Simulation summary

compound, symmetry, functional, maximum site-projected spin moment [μB]
GdGa2AlO6, Cm, DFT-PBE, 6.764
Fe3InO6, R3, DFT-PBEsol, 3.778